{"formula": "the reaction (CH3)2NNH2* → N(CH3)2* + NH2* on Mo(110) precovered with 1.7 C6H6 per nm²", "case": "1.75 nm² cell", "xc": "harmonic transition-state theory on RPBE//rev-vdW-DF2", "remark": "any barrier to entering the layer is left out; may be too fast, as any rise to the separated fragments isn't counted", "log10 of the reaction probability per collision from the gas (300 °C, if the layer doesn't block it)": -6.5}
{"formula": "the reaction chd* → cyclo[CH2CHCHCHCHCH]* + H* on Ru(0001) precovered with 2.9 CH2CHCH2 per nm²", "case": "1.02 nm² cell, chd: 1,3-cyclohexadiene", "xc": "harmonic transition-state theory on optB88-vdW//rev-vdW-DF2", "remark": "the same calculation in rev-vdW-DF2 missed its lab check on clean surfaces' barriers; any barrier to entering the layer is left out; may be too fast, as any rise to the separated fragments isn't counted", "log10 of the reaction probability per collision from the gas (300 °C, if the layer doesn't block it)": 0.0}